| Crystal | Space group | System | Method | Remark | Result | lab value |
|---|---|---|---|---|---|---|
| RePtS2Se2 | Cm, no. 8 | lattice parameters set to TaPtS2Se2 values | r²SCAN+D3(BJ) | - | density of states N(E) averaged over approximately E_F ± 0.2 eV 0.625 states/eV per atom | - |
| CsK3S2 | I-42d | - | vdW-DF-C09 | doubtful | hole eff. mass (directional harmonic avg.) 2.761 mₑ | - |
| Mg2HgBeTe4 | P3m1, no. 156 | - | GGA-PBEsol | - | electron effective mass 0.10 mₑ | - |
| Y2ScAlN4 | C2/m | - | r²SCAN | - | hole eff. mass (directional harmonic avg.) 0.440 mₑ; Hill-averaged shear modulus G_H 113.1 GPa; VRH Young's modulus 283.0 GPa; VRH Poisson's ratio 0.251; longitudinal wave velocity of the polycrystalline aggregate 8.116 km/s | - |
| CaCu5-type YCo5 | - | ε_[11-20] = +1.5%, uniaxial | PET-OMat-S (machine-learned potential) | - | E(ε) − E(0) 1.235 meV per atom; stress along the uniaxial loading direction (positive for tension) 1.878 GPa | - |
| double perovskite Sr2CoOsO6 | I4/m, no. 87 | - | BEEF-vdW | - | density of states N(E) averaged over approximately E_F ± 0.2 eV 0.910 states/eV per atom; spin polarisation of the electronic states near the Fermi level 12.21 %; maximum local spin moment 2.636 μB | - |
| CaHfPb2O6 | P4mm | - | SCAN | - | volume per atom 14.6 Å3/atom | - |
| Ga4TeS3 | Pm | +2.25% shear strain between [100] and [010] | HSE06+D3 | - | calculated energy gap 2.01 eV | - |
| CaMgAg3AuIn2 | R3m | R3m order with 17% unlike pairs | GGA-PBEsol | - | volume per atom 19.8 Å3/atom | - |
| Mg2ZnO3 | I4/mmm | +0.5% biaxial strain in the (100) plane | MACE-MPA-0 (machine-learned potential) | - | E(ε) − E(0) 0.508 meV per atom; average in-plane normal stress (+ tensile, − compressive) 1.639 GPa | - |
| TiPd7 | P-6m2, no. 187 | - | MS-B86bl | - | ΔE_f -0.35 eV atom⁻¹ | - |
| ScIrCoGe | F-43m | at 15 GPa | GGA-PBEsol | - | density of states N(E) averaged over approximately E_F ± 0.2 eV 0.356 states/eV per atom; average band velocity magnitude at E_F 3.977 10⁵ m/s; spin polarisation of the electronic states near the Fermi level 67.88 %; maximum local spin moment 0.903 μB | - |
| Hg3STe2 | Imm2, no. 44 | - | r²SCAN | - | calculated energy gap 0.00 eV | - |
| delafossite LaCuO2 | R-3m | -3% biaxial strain in the (11-20) plane | TASK | - | calculated E_g^dir 3.050 eV | - |
| HgMg7S6Se2 | P3m1, no. 156 | - | GGA-PBEsol | - | calculated E_g^dir 1.349 eV | - |
| Pb2VO4 | I4/mmm, no. 139 | - | MACE-MPA-0 (machine-learned potential) | - | frequency of the lowest Γ-point optical mode (negative values denote imaginary frequencies) -82.91 cm⁻¹ | - |
| Sc2ZnSb4 | P-4m2, no. 115 | - | GGA-PBEsol | - | volume per atom 23.4 Å3/atom | - |
| Ni10AlGaAs2 | I4/mmm, no. 139 | - | r²SCAN | - | unit cell dimension a 5.123 Å; unit cell dimension c 12.67 Å; theoretical density 8.325 g/cm³; mean nearest-neighbor separation 2.371 Å | - |
| YAg2Ga2 | I4/mmm | on the lattice of YAg2Al2 | GGA-PBEsol | - | density of states N(E) averaged over approximately E_F ± 0.2 eV 0.480 states/eV per atom | - |
| Mo3Pt5 | Pmm2, no. 25 | ε_[100] = +3.6%, uniaxial | HISS | - | calculated energy gap 0.00 eV | - |
| Sr2NiAuAl4 | Amm2, no. 38 | (001)-plane biaxial strain: -1% | GGA-PBEsol | - | density of states N(E) averaged over approximately E_F ± 0.2 eV 0.475 states/eV per atom; average in-plane normal stress (+ tensile, − compressive) -1.523 GPa | - |
| pyrite-type SnO2 | Pa-3 | - | GGA-PBEsol | - | electron effective mass 0.13 mₑ | SnO2 (P42/mnm): electron mass = 0.3 m_e (density-of-states) |
| Cu2Al5 | R-3m, no. 166 | (0001)-plane biaxial strain: -0.8% | EAM (force field) | - | E(ε) − E(0) 0.980 meV per atom; average in-plane normal stress (+ tensile, − compressive) -1.278 GPa | - |
| InAg2Sb | P4/mmm | - | r²SCAN | - | theoretical density 7.908 g/cm³; mean nearest-neighbor separation 2.860 Å; unit cell dimension a 4.045 Å; unit cell dimension c 5.804 Å; ⟨d⟩ from the Ag site to its 6 NNs 2.874 Å | - |